First-principles data

Formula	System	Method	Remark	Core-level O 1s binding energy (from the vacuum level of the adsorbate-free surface, calibrated to one measured line) [eV]	Core-level O 1s binding-energy shift (relative to the substrate's own line) [eV]
α-cristobalite SiO2(101) with 4.9 single silanols per nm²	surface O atom (bonded to Si, and to Mo of the adsorbate; 0.3 Å below the adsorbate-free surface's top heavy atom) beside the adsorbed product of the step O-H* + MoOCl4 → O-MoCl4(OH)*, coverage 0.61 per nm²	PBEsol ΔSCF on r2SCAN+rVV10 geometries	its lab check passed, but had no case like this; the product may have lower forms	537.28	-0.66